Simulation summary

Nb3IrNi3Si5 [R3m]
functional: DFT-PBEsol
volume: 15.0 Å³ per atom

monoclinic Rb3KCa2Pb2 [Pm], +0.5% (100) biaxial strain
functional: DFT-PBEsol
volume: 49.6 Å³ per atom

trigonal Hf2TiS6 [P-31m]
functional: r²SCAN+rVV10
volume: 21.3 Å³ per atom

cubic MgZrCo2 [Fm-3m]
functional: EAM (force field)
volume: 16.0 Å³ per atom